First-principles data

lead orthogermanate [Pmc21] by r²SCAN → theoretical density 7.578 g/cm³, mean nearest-neighbour distance 2.045 Å, lattice constant a 6.542 Å, b-axis lattice constant 8.614 Å, c 8.571 Å, mean Pb–neighbor distance (3 nearest neighbors) 2.265 Å